At the GGA-PBEsol level, CdSnF<sub>6</sub> in No. 225 (at 16 GPa) (remark: without LO-TO splitting) shows a highest zone-center phonon frequency of 768 cm-1.